DFT results

Compound  Space group  Theory  E_form [eV atom⁻¹]
intermetallic Sc2Cu5Ga3  Cmc21  r2SCAN meta-GGA  -0.34